First-principles data

In5P2As3(11-20) (space group R3m), 8.5 Å thick | DFT (LDA) | electron affinity: 4.12 eV
LaNO4 (space group I41/amd), (110) surface, 10.0 Å film | DFT-PBEsol | ionization energy: 6.10 eV